Computed values

rock-salt SrTe was studied in r²SCAN+rVV10, where its formation energy equals -2.04 eV per atom. monoclinic C2ON2 (Cm) was studied in r²SCAN+rVV10, where its formation energy equals 0.07 eV per atom. Within DFT-r2SCAN, monoclinic NaW2O6F (Cc) is found to have a formation energy of -2.32 eV per atom. orthorhombic CaY2H4O2 (Imm2) was studied in DFT-r2SCAN, where its formation energy equals -1.87 eV per atom.